First-principles data

| Crystal | Space group | Case | Functional | Remark | Result |
|---|---|---|---|---|---|
| alpha-Al2O3 | R-3c | C on O's site next to Mg on Al's site, charge 0, spin 1/2, about C1 symmetry, nucleus: C with 1 O at 1.57 Å and 3 Al at 1.94 to 2.05 Å, part of the defect and with the most spin | hybrid DFT (HSE06) | - | isotropic HFCC for ¹³C 64.8 MHz; dipolar ¹³C hyperfine coupling constant T (A∥ = a_iso + 2T) 72.9 MHz; Voronoi spin population of the atom 0.704 electrons; local s-channel spin population (PAW-sphere projection) 0.023 electrons; p-projected spin magnetization within the atom's PAW sphere 0.390 electrons |
| hydroxylated bixbyite In2O3(111), with 3.4 bridging OH per nm² | - | surface In atom (bonded to 5 O; 1.5 Å below the adsorbate-free surface's top heavy atom) beside the adsorbed product of the step O-H* + MgCp2 → O-Mg(C5H5)* + CpH, coverage 0.56 per nm² | r2SCAN ΔSCF on r2SCAN+rVV10 geometries | its lab check passed, but had no case like this; the product may have lower forms | In 3d5/2 binding energy shift relative to the substrate peak 0.51 eV; ΔBE_initial(In 3d5/2) vs. substrate peak 0.46 eV; screening component of the substrate-referenced indium 3d5/2 binding-energy shift 0.05 eV |